Compound & Case & Functional & Remark & Reaction enthalpy at 298 K [eV] \\
\hline
reaction MoH2Cp2(g) + 4/3 (CH3)2NNH2(g) → Mo(s) + 2 cyclo[CH2CH2CH2CHCH](g) + 4/3 CH3NCH2(g) + 2/3 N2(g) & - & CCSD(T) with measured sublimation enthalpies & - & -2.19 \\
reaction Ru(CH2CHCHCH2)(PhEt)(g) + 8 CH3OH(g) → Ru(s) + 8 CO(g) + 12 CH4(g) & PhEt: ethylbenzene & CCSD(T) with measured sublimation enthalpies & - & -3.93 \\
the reaction Rh(EtCp)(CO)2(g) + 16 H2O(g) → Rh(s) + 9 CO2(g) + 41/2 H2(g) & - & ωB97M-V with measured sublimation enthalpies & this method missed its lab check & 5.68 \\
reaction IrCp(CO)2(g) + 11/8 O2(g) → Ir(s) + 3/4 CpH(g) + 5/4 CO2(g) + 2 CO(g) + 1/4 H2O(g) & - & ωB97M-V with measured sublimation enthalpies & this method missed its lab check & -5.21 \\
TiBr$_4$(g) + 6 SiH$_4$(g) → TiSi$_2$(s) + 4 SiH$_3$Br(g) + 6 H$_2$(g) & - & ωB97M(2) with measured sublimation enthalpies and rev-vdW-DF2's formation energy of the solid & the same calculation in ωB97M-V missed its lab check & -0.62 \\